DFT results

DFT-r2SCAN gives a (11-20) slab of alpha-Ge$_3$N$_4$ (remark: may be polar) a surface energy of 2.07 J/m².
r2SCAN+U gives a (001) slab of orthorhombic FeMn$_2$KO$_6$ (space group Cmcm, #63) a surface energy of 0.39 J/m².
DFT-r2SCAN predicts that a (001) slab of tetragonal Mn$_2$BaAs$_2$ (space group I4/mmm, #139) has a surface energy of 0.63 J/m².
DFT-r2SCAN gives a (132) slab of orthorhombic NiCaO$_3$ (space group Cmcm, #63) (NM calculation) (remark: may be polar) a surface energy of 1.48 J/m².
DFT-r2SCAN gives the (102) surface of Ga2Ge2As (space group I41/amd) a surface energy of 0.78 J/m².
DFT-r2SCAN predicts that a (102) slab of tetragonal W$_7$Ti (space group P4/mmm, #123) has a surface energy of 3.67 J/m².
DFT-r2SCAN predicts that the (111) surface of Ca2Pb (space group Pnma) has a surface energy of 0.67 J/m².
DFT-r2SCAN predicts that the (010) surface of ScHf2TaO8 (space group Immm) has a surface energy of 1.02 J/m².
DFT-r2SCAN gives a (101) slab of CdSiP$_2$ chalcopyrite (remark: perhaps lowered by a distortion) a surface energy of 0.98 J/m².
DFT-r2SCAN gives the (01-12) surface of Nb12SnGe3 (space group R-3c) a surface energy of 2.01 J/m².
DFT-r2SCAN gives a (001) slab of tetragonal Al$_3$Ga$_6$Cu$_4$Ni$_2$ (space group P4/mmm, #123) (NM calculation) a surface energy of 1.08 J/m².
DFT-r2SCAN gives a (110) slab of tetragonal Ga$_8$Fe$_{17}$MnTa$_6$ (space group I4mm, #107) a surface energy of 2.43 J/m².
DFT-r2SCAN predicts that a (20-21) slab of hexagonal MoScN$_2$ (space group P6$_3$/mmc, #194) has a surface energy of 1.24 J/m².
DFT-r2SCAN predicts that the (120) surface of MoOF4 (space group P4/n) has a surface energy of 0.05 J/m².
DFT-r2SCAN predicts that a (100) slab of tetragonal ordered Cd$_{0.5}$Zn$_{0.5}$SiAs$_2$ (space group I-4, #82) has a surface energy of 0.77 J/m².
r2SCAN+rVV10 gives the (10-10) surface of BP (space group P63mc) a surface energy of 2.16 J/m².
DFT-r2SCAN gives a (011) slab of orthorhombic AlGaMgO$_4$ (space group Imma, #74) a surface energy of 2.11 J/m².
r2SCAN+rVV10 gives a (100) slab of monoclinic Sb$_2$SiO$_5$ (space group C2/c, #15) a surface energy of 0.59 J/m².
DFT-r2SCAN predicts that a (102) slab of tetragonal Zn$_4$SbTe$_2$I (space group I-42m, #121) has a surface energy of 0.33 J/m².
DFT-r2SCAN predicts that a (102) slab of tetragonal Mn$_5$SiB$_2$ (space group I4/mcm, #140) has a surface energy of 2.27 J/m².
DFT-r2SCAN gives a (331) slab of cubic HgCa$_2$Ge (space group Fm-3m, #225) a surface energy of 0.73 J/m².
r2SCAN+rVV10 gives a (100) slab of triclinic Bi$_4$O$_2$F$_{10}$ (space group P-1, #2) a surface energy of 0.53 J/m².
DFT-r2SCAN predicts that a (120) slab of orthorhombic BeGeP$_2$ (space group Pna2$_1$, #33) has a surface energy of 0.97 J/m².
DFT-r2SCAN predicts that the (1-11) surface of AlNbO3 (space group P-1) has a surface energy of 1.14 J/m².